Computed values

When an O atom (bonded to 4 In; 3.23 Å from the defect) at an O vacancy with one H 2.9 Å away (charge -1; as H on metal; the missing O was bonded to 2 In, 1 Ga and 1 Zn; the metals nearest to the vacant site are Ga at 1.4 Å, In at 2.0 Å, In at 2.2 Å, Zn at 2.4 Å and Ga at 3.2 Å) in amorphous oxide with a metal composition of In:Ga:Zn = 3:1:1 is calculated with r2SCAN (remark: not checked against measurements; a learned potential made the glass; the structure isn't a minimum in HSE06; it may ionize in a larger cell; metals trap two of the electrons, and in HSE06 such forms are almost never as stable as charge +1; without the cell's charged background, about 0.2 eV higher per unit of positive charge; with the core hole its sign may differ), the initial-state contribution to the O 1s binding energy shift from the average over O atoms in the defect-free film is -0.34 eV and the ΔEB(O 1s, initial state) with respect to the same site in the defect-free cell is -0.01 eV.
We ran r2SCAN on an O atom (bonded to 1 In, 2 Ga and 1 Zn; 2.99 Å from the defect) at an O vacancy with one H 2.9 Å away (charge -1; as H on metal; the missing O was bonded to 3 In; the metals nearest to the vacant site are In at 1.9 Å, In at 1.9 Å, In at 2.0 Å, Zn at 2.9 Å and Ga at 3.5 Å) in InGaZnO4 quenched into the amorphous state at 3 K ps⁻¹ (remark: not checked against measurements; a learned potential made the glass; metals trap two of the electrons, and in HSE06 such forms are almost never as stable as charge +1; includes a lasting rearrangement of the glass; without the cell's charged background, about 0.2 eV higher per unit of positive charge; with the core hole its sign may differ) and found that its initial-state contribution to the O 1s binding energy shift from the average over O atoms in the defect-free film is 0.09 eV and its ΔEB(O 1s, initial state) with respect to the same site in the defect-free cell is -0.01 eV.